DFT results

amorphous In-Ga-Zn oxide (In:Ga:Zn = 2:3:1), O atom (neighbours Ga at 1.93 Å (which has 4 O), In at 2.16 Å (6 O), In at 2.18 Å (5 O), In at 2.41 Å (6 O)), defect-free, quenched sample 2, 1 eV broadening, energy scale calibrated to ZnO's measured peak | r²SCAN with a full core hole (remark: such values missed their lab check; a learned potential made the glass) | leading-edge position of the O K-edge XAS at σ_abs = 0.25 Mb: 531.84 eV | intensity-weighted mean energy of the O K-edge absorption (528–548 eV): 538.62 eV | O K-edge XANES peak energy (peak 1 of 2): 533.6 eV | O K-edge photoabsorption peak location (no. 2 of 2): 538.3 eV
hydroxylated (0001) surface of α-Al₂O₃ with a bridging OH density of 15.3 nm⁻², C atom (in a molecule with no bond to the surface; bonded to 2 H, C and Si) of intact adsorbed (3-aminopropyl)triethoxysilane, surface coverage 0.73 nm⁻² | PBEsol ΔSCF on r²SCAN+rVV10 geometries (remark: its lab check passed, but had no case like this) | C 1s BE (vs. E_vac of the adsorbate-free surface, one-point calibration to experiment): 289.05 eV